| crystal | case | functional | remark | minimum log10 ratio of the uptake rate on Cu(111) to that on SiOCH at 150 °C | upper limit of the log10 uptake-rate ratio Cu(111)/SiOCH at 150 °C |
|---|---|---|---|---|---|
| clean Cu(111) vs. SiOCH modelled as methylated a-SiO$_2$ with 2.8 Si-CH$_3$/nm² and 1.4 OH/nm² | initial uptake of bis(ethylcyclopentadienyl)ruthenium after the inhibitor acetylacetone (enol) (100 Pa; a layer with a one-molecule gap in each cell wherever it stays), precursor gas at 10 Pa | transition-state theory on r2SCAN+rVV10 (no better than guessing on published processes) | this method missed its lab check on sticking probabilities; first steps on ideal surfaces, not a film's selectivity; one patch of a glass that a learned potential made; the limits are for a further step that takes 1 s or no time; the slab may have a lower form; this approach missed its lab check on selectivity; uptake on Cu(111) may be too high; uptake on SiOCH may be too high | 6.1 | 10.0 |